With r2SCAN meta-GGA, we obtain for a Ga atom (neighbours O at 1.86, 1.86, 1.87 and 1.90 Å; nearest metal Ga at 2.85 Å) in a-Ga2O3 (defect-free quenched configuration #3) (remark: not checked against measurements; a learned potential made the glass) a Ga 1s XPS binding energy shift (initial-state approximation) referenced to the mean of all Ga sites in the defect-free film of 0.21 eV. With r²SCAN+rVV10, we obtain for wurtzite Zn0.67Mg0.33O with Al on 4.17% of the cation sites and compensating vacancies on 2.08% of the cation sites (stress-free, one quasi-random Zn29Mg16Al2O48 cell) a volume per cation site of 23.27 Å^3, a c/a ratio of 1.591 and a ⟨u⟩ of 0.3852.